Simulation summary

Q: What does MS2 give for BaPtBiO6 (space group P312) (-1% uniaxial strain along [11-20])?
A: The density of states within about 0.2 eV of the Fermi energy is 0.879 states/eV per atom.

Task: estimate the OFR2 result for Rh₂Cd (space group Fd-3m).
Answer: density of states within about 0.2 eV of the Fermi energy 1.181 states/eV per atom